Simulation summary

* trimethylsilylated α-cristobalite SiO2(101) (2.4 OSiMe3/nm², 2.4 OH/nm²), O atom (in a molecule with no bond to the surface; bonded to C; accepting an H bond from O) of intact adsorbed acetic acid, θ = 0.61 nm⁻²: r²SCAN on r²SCAN+rVV10 geometries (remark: one of several forms of this termination; at best metastable, as a reacted form is lower) ground-state Bader charge of O -1.23 e, O Bader charge (core-hole state, incl. hole charge) -0.70 e, number of electrons gained by the adsorbate on core-hole formation from Bader analysis, which overestimates the charge transfer 0.10
* monoclinic zirconia [P21/c, No. 14], Rh_Zr defect, charge -1, atom: O with 3 Zr at 2.07 to 2.13 Å, 2.9 Å from the defect: DFT (r2SCAN) ground-state Bader charge of O -1.30 e, change in O Bader charge relative to the perfect crystal 0.06 e
* Mo(110) surface with a 1/2 ML (2×1) oxygen overlayer in threefold sites, surface O atom (bonded to 3 Mo, and to Si of the adsorbate; 0.2 Å above the adsorbate-free surface's top heavy atom; one of 2 alike) beside reacted trisilylamine (split into H6NSi3 (on Mo and O) and 3 × H (on Mo)), θ = 0.89 nm⁻²: r²SCAN on r²SCAN+rVV10 geometries (remark: other products may be lower) ground-state Bader charge of O -1.42 e, O Bader charge (core-hole state, incl. hole charge) -0.91 e, range of initial-state O 1s core-level shifts among like atoms (max − min) 0.05 eV
* baddeleyite-type hafnium oxide, (F_i–Si_Hf) defect complex, charge -1, atom: O with 1 Si at 1.60 Å and 2 Hf at 2.11 to 2.21 Å, 1.6 Å from the defect: DFT (r2SCAN) ground-state Bader charge of O -1.50 e, change in O Bader charge relative to the perfect crystal -0.21 e
* Ru(0001) fully covered with fcc-site H, O atom (in C2H2F3O2; bonded to C, and to 3 Ru of the surface) of reacted CF3COOH (turned into C2H2F3O2 (with H from the slab, on Ru)), θ = 0.99 nm⁻²: r²SCAN on r²SCAN+rVV10 geometries (remark: other products may be lower) ground-state Bader charge of O -1.08 e, O Bader charge (core-hole state, incl. hole charge) -0.71 e, number of electrons gained by the adsorbate on core-hole formation from Bader analysis, which overestimates the charge transfer 0.52
* InGaZnO4 [P2/m], N on O's site next to Si on Ga's site, Ga and Zn ordered in rows, charge +2, on the O site with 2 Ga at 1.90 Å and 2 Zn at 1.99 to 2.34 Å: DFT (r2SCAN) Bader effective charge of an individual O atom at a distance of 3.2 Å from the defect center -1.29 e, Bader effective charge of an individual O atom at a distance of 3.4 Å from the defect center -1.29 e, Bader effective charge of an individual Ga atom at a distance of 3.5 Å from the defect center 1.91 e, O Bader charge (mean of 2 atoms, 3.5 Å from defect centre) -1.28 e, Bader effective charge of an individual In atom at a distance of 3.5 Å from the defect center 1.95 e, Bader effective charge of an individual Zn atom at a distance of 3.5 Å from the defect center 1.32 e
* hafnon (hafnium silicate), H_i defect, charge state +1: DFT (r2SCAN) Bader effective charge of an individual O atom at a distance of 3.4 Å from the defect center -1.49 e, Bader effective charge of an individual O atom at a distance of 4.3 Å from the defect center -1.46 e
* pristine RuAl (110) facet, O atom (bonded to C and Al, and to Al of the surface) of intact adsorbed AlMe2(OiPr), θ = 1.00 nm⁻²: r²SCAN on r²SCAN+rVV10 geometries (remark: at best metastable, as a reacted form is lower) ground-state Bader charge of O -1.47 e, O Bader charge (core-hole state, incl. hole charge) -0.88 e, number of electrons gained by the adsorbate on core-hole formation from Bader analysis, which overestimates the charge transfer 0.43
* rutile tin dioxide, (H_i–Ga_Sn) defect complex, charge state 0: DFT (r2SCAN) Bader effective charge of an individual O atom at a distance of 1.3 Å from the defect center -1.30 e, O Bader charge (mean of 2 atoms, 1.9 Å from defect centre) -1.29 e, O Bader charge (mean of 2 atoms, 2.5 Å from defect centre) -1.29 e, Bader effective charge of an individual O atom at a distance of 2.8 Å from the defect center -1.30 e, Bader effective charge of an individual O atom at a distance of 2.9 Å from the defect center -1.29 e, Sn Bader charge (mean of 2 atoms, 3.1 Å from defect centre) 2.57 e
* alpha-Al2O3 [R-3c], C on Al's site next to interstitial H, charge +2, atom: O with 1 H at 1.01 Å and 3 Al at 1.88 to 1.91 Å, 1.0 Å from the defect: DFT (r2SCAN) ground-state Bader charge of O -1.57 e, change in O Bader charge relative to the perfect crystal 0.10 e
* HfZrO4 (HZO) [Pc, No. 7], Cu_Hf defect, -3 charge state, polar o-phase, Hf and Zr ordered on alternate (001) planes: DFT (r2SCAN) O Bader charge (mean of 2 atoms, 3.1 Å from defect centre) -1.29 e, Bader effective charge of an individual Zr atom at a distance of 3.2 Å from the defect center 2.64 e, Bader effective charge of an individual Hf atom at a distance of 3.2 Å from the defect center 2.62 e, Bader effective charge of an individual O atom at a distance of 3.3 Å from the defect center -1.36 e, Bader effective charge of an individual Hf atom at a distance of 3.4 Å from the defect center 2.64 e, Bader effective charge of an individual O atom at a distance of 3.5 Å from the defect center -1.35 e
* bare Si(100), with buckled dimers (p(2×2)), O atom (in ClMoO2; bonded to Mo, and to Si of the surface) of the adsorbed product of the step MoO2Cl2 → MoO2Cl* + Cl*, coverage 0.85 per nm²: r²SCAN on r²SCAN+rVV10 geometries (remark: the product may have lower forms) ground-state Bader charge of O -1.35 e
* ZnO (zinc oxide), v_Zn defect, charge state -2: DFT (r2SCAN) O Bader charge (mean of 3 atoms, 2.2 Å from defect centre) -1.24 e, Bader effective charge of an individual O atom at a distance of 2.3 Å from the defect center -1.26 e, Zn Bader charge (mean of 2 atoms, 3.1 Å from defect centre) 1.27 e, Zn Bader charge (mean of 10 atoms, 3.2 Å from defect centre) 1.27 e
* tetragonal SrTiO3 [I4/mcm], La on Sr's site, charge +1: DFT (r2SCAN) O Bader charge (mean of 3 atoms, 2.6 Å from defect centre) -1.31 e, O Bader charge (mean of 4 atoms, 2.7 Å from defect centre) -1.30 e, O Bader charge (mean of 3 atoms, 2.8 Å from defect centre) -1.30 e, O Bader charge (mean of 2 atoms, 2.9 Å from defect centre) -1.30 e, Ti Bader charge (mean of 3 atoms, 3.4 Å from defect centre) 2.29 e, Sr Bader charge (mean of 6 atoms, 3.9 Å from defect centre) 1.63 e
* a-Si3N4 surface at coverages of 4.3 nm⁻² for NH2 and 4.3 nm⁻² for NH, O atom (in C6MoO6; bonded to C; 5.1 Å above the adsorbate-free surface's top heavy atom) of reacted Mo(CO)6 (turned into C6H2MoNO6 (with NH2 from the slab, on Si)), θ = 0.86 nm⁻²: r²SCAN on r²SCAN+rVV10 geometries (remark: one small patch, and a learned potential made the glass; the surface is metastable, as it has a lower form; other products may be lower) ground-state Bader charge of O -1.15 e, O Bader charge (core-hole state, incl. hole charge) -0.68 e, number of electrons gained by the adsorbate on core-hole formation from Bader analysis, which overestimates the charge transfer 0.14
* MgO [Fm-3m], interstitial H next to interstitial H, charge 0, atom: O with 1 H at 1.11 Å and 3 Mg at 1.92 to 1.93 Å, 1.1 Å from the defect: DFT (r2SCAN) ground-state Bader charge of O -1.51 e, change in O Bader charge relative to the perfect crystal 0.16 e